- Cl at the Σ19 (116)[1-10] symmetric tilt grain boundary in bcc Mo, interstitial, 3.27 solute atoms per nm²: PBEsol + Landauer transport (remark: the same calculation in r2SCAN missed its lab check on pure metals' clean boundaries; the solute changed the boundary's structure; may not be converged) specific resistance added to the clean boundary's 0.444 fΩ m², specific resistance 1.26 fΩ m², mean electron reflection probability 61.7 %, Landauer conductance per area 0.4882 ×10¹⁵ S/m²
- S on the Al site at the Σ3 (111)[1-10] symmetric tilt grain boundary of CsCl-type NiAl, solute concentration per unit boundary area: 3.52 nm⁻²: r2SCAN + Landauer transport (remark: this method missed its lab check on pure metals' clean boundaries; may not be converged) specific resistance added to the clean boundary's 0.452 fΩ m², specific resistance 1.15 fΩ m², mean electron reflection probability 55.4 %, Landauer conductance per area 0.4816 ×10¹⁵ S/m²